Computed values

Crystal & System & Functional & Remark & Result \\
\hline
wet-etch step in which HF and H3O⁺ in water jointly break the Si-O bond of the SiO2 cluster model Si(OSiH3)(OH)2-OSiH3 & 3 further explicit waters, etchant at 1 mol/L, its parts already together, associative path & LC-ωPBE-D3(BJ)/SMD//B3LYP-D4 & this method missed its lab check; the change with temperature is unreliable & log10 of the pseudo-first-order Eyring rate constant per bond in s⁻¹ at 80 °C and 1 mol/L preassociated etchant 0.3 \\
rupture of the Sn–N bond of Sn(OH)3-NHSn(OH)3 (a molecular model of the oxidised surface of tin nitride) by the HF2⁻ anion in water & 3 further explicit waters, etchant at 1 mol/L, a path on which the metal first binds the new group & PBE0-D3(BJ)/SMD//B3LYP-D4 & this method missed its lab check; the change with temperature is unreliable; the metal has fewer neighbors than in many solids, so may react far more easily than its film; the metal may hold too few waters; ωB97M-V's barriers on metals are below measured ones; forms with a further bridge, which can be much lower, were left out & log10(k_Eyring/s⁻¹) per bond at 80 °C with 1 mol/L etchant 4.4 \\
the aqueous cleavage of the Si-O bond of Si(CH3)2(OH)-OH (a cluster model of a low-k organosilicate) by HF with H3O⁺ & 3 further explicit waters, etchant at 1 mol/L, its parts already together, direct path with no adduct & ωB97M-V/C-PCM//B3LYP-D4 & this method missed its lab check; the change with temperature is unreliable & log10 of the pseudo-first-order Eyring rate constant per bond in s⁻¹ at 80 °C and 1 mol/L preassociated etchant 3.5 \\
NH3-assisted Hf-O hydrolysis step in aqueous etching of HfO2 (modeled by the Hf(OH)3-OHf(OH)3 cluster) & 3 further explicit waters, etchant at 1 mol/L, hydrolysis & PBE0-D3(BJ)/SMD//B3LYP-D4 & this method missed its lab check; the change with temperature is unreliable; the metal has fewer neighbors than in many solids, so may react far more easily than its film; the metal may hold too few waters; ωB97M-V's barriers on metals are below measured ones; forms with a further bridge, which can be much lower, were left out & log10(k_Eyring/s⁻¹) per bond at 80 °C with 1 mol/L etchant 5.0 \\
Ge–Si bond oxidation by H2O2 in aqueous solution for the Ge(OSiH3)(SiH3)2-SiH3 cluster model of SiGe beneath its native oxide & 3 further explicit waters, etchant at 1 mol/L, multistep oxidation & PBE0-D3(BJ)/SMD//B3LYP-D4 & this method missed its lab check; the change with temperature is unreliable; ωB97M-V's barriers for Ge and SiGe are far above those from measured etch rates & log10(k_Eyring/s⁻¹) per bond at 80 °C with 1 mol/L etchant -3.4 \\
Ge-H oxidation of GeF3-H by CH3COOOH(aq) & 3 further explicit waters, etchant at 1 mol/L, multistep oxidation & PBE0-D3(BJ)/SMD//B3LYP-D4 & this method missed its lab check; the change with temperature is unreliable; ωB97M-V's barriers for Ge and SiGe are far above those from measured etch rates & log10(k_Eyring/s⁻¹) per bond at 80 °C with 1 mol/L etchant -2.3 \\
oxidation of the In–N bond in the InN cluster model In(OH)2(H2O)-NH2 by H2O2 in aqueous solution & 3 further explicit waters, etchant at 1 mol/L, multistep oxidation & PBE0-D3(BJ)/SMD//B3LYP-D4 & this method missed its lab check; the change with temperature is unreliable; the metal has fewer neighbors than in many solids, so may react far more easily than its film; the metal may hold too few waters; ωB97M-V's barriers on metals are below measured ones & log10(k_Eyring/s⁻¹) per bond at 80 °C with 1 mol/L etchant -8.2 \\
the aqueous cleavage of the Si-Si bond of Si(SiH3)(PH2)(OH)-SiH3 (a cluster model of silicon with phosphorus) by F⁻ & 3 further explicit waters, etchant at 1 mol/L, associative path & LC-ωPBE-D3(BJ)/SMD//B3LYP-D4 & this method missed its lab check; the change with temperature is unreliable & log10(k_Eyring/s⁻¹) per bond at 80 °C with 1 mol/L etchant -2.1 \\
aqueous cleavage of the Si-O bond of Si(OH)2-O in the ring Si(OH)2O(SiH2O)4 (a cluster model of SiO2) by OH⁻ & 3 further explicit waters, etchant at 1 mol/L, associative path & PBE0-D3(BJ)/SMD//B3LYP-D4 & this method missed its lab check; the change with temperature is unreliable & log10(k_Eyring/s⁻¹) per bond at 80 °C with 1 mol/L etchant 2.5 \\
splitting of the Si–Si bond of the SiGe model cluster SiH2(OH)-Si(GeH3)3 in water with OH⁻ as the etching species & 3 further explicit waters, etchant at 1 mol/L, associative path & LC-ωPBE-D3(BJ)/SMD//B3LYP-D4 & this method missed its lab check; the change with temperature is unreliable & log10(k_Eyring/s⁻¹) per bond at 80 °C with 1 mol/L etchant 4.1 \\
Si–Si bond rupture in aqueous medium with NH3 as the etching species (silicon represented by the cluster Si(SiH3)F2–SiH3) & 3 further explicit waters, etchant at 1 mol/L, associative path & PBE0-D3(BJ)/SMD//B3LYP-D4 & this method missed its lab check; the change with temperature is unreliable & log10(k_Eyring/s⁻¹) per bond at 80 °C with 1 mol/L etchant -3.0 \\
aqueous cleavage of the Zn-O bond of Zn(OH)(H2O)2-OZn(OH)(H2O)2 (a cluster model of an oxide of In, Ga, Zn or Sn, such as IGZO or ITO) by acetic acid & 3 further explicit waters, etchant at 1 mol/L, a path on which the metal first binds the new group & LC-ωPBE-D3(BJ)/SMD//B3LYP-D4 & this method missed its lab check; the change with temperature is unreliable; the metal has fewer neighbors than in many solids, so may react far more easily than its film; the metal may hold too few waters; ωB97M-V's barriers on metals are below measured ones; forms with a further bridge, which can be much lower, were left out & log10(k_Eyring/s⁻¹) per bond at 80 °C with 1 mol/L etchant 8.8 \\
aqueous cleavage of the Si-Si bond of SiH(OSiH3)2-SiH3 (a cluster model of silicon's native oxide) by F⁻ & 3 further explicit waters, etchant at 1 mol/L, associative path & DLPNO-CCSD(T)/CBS//B3LYP-D4 plus ωB97M-V/SMD solvation & this method missed its lab check; the change with temperature is unreliable; B3LYP-D4 and ωB97M-V disagree, so the saddle may be misplaced & log10(k_Eyring/s⁻¹) per bond at 80 °C with 1 mol/L etchant 1.8 \\
the aqueous cleavage of the Ga-O bond of Ga(OH)2(H2O)-OSi(OH)3 (a cluster model of a silicate of Ga) by HF2⁻ & 3 further explicit waters, etchant at 1 mol/L, a path on which the metal first binds the new group & ωB97M-V/C-PCM//B3LYP-D4 & this method missed its lab check; the change with temperature is unreliable; the metal has fewer neighbors than in many solids, so may react far more easily than its film; the metal may hold too few waters; ωB97M-V's barriers on metals are below measured ones; forms with a further bridge, which can be much lower, were left out & log10(k_Eyring/s⁻¹) per bond at 80 °C with 1 mol/L etchant 7.4 \\
the aqueous oxidation of the Ge-Ge bond of GeH(GeH3)(OH)-GeH3 (a cluster model of germanium) by H2O2 & 3 further explicit waters, etchant at 1 mol/L, multistep oxidation & r2SCAN-D4/SMD//B3LYP-D4 & this method missed its lab check; the change with temperature is unreliable; ωB97M-V's barriers for Ge and SiGe are far above those from measured etch rates & log10(k_Eyring/s⁻¹) per bond at 80 °C with 1 mol/L etchant -4.6 \\
Ga–P hydrolysis (cluster: Ga(OH)2(H2O)-PH2, model for: GaP, reagent and solvent: water) & 1 further explicit water, in pure water, hydrolysis & ωB97M-V/C-PCM//B3LYP-D4 & this method missed its lab check; the change with temperature is unreliable; the metal has fewer neighbors than in many solids, so may react far more easily than its film; the metal may hold too few waters; ωB97M-V's barriers on metals are below measured ones & lg(k/s⁻¹) per bond from Eyring theory in pure H2O at 80 °C 1.2; lg(k/s⁻¹) per bond from Eyring theory in pure H2O at 160 °C 2.0 \\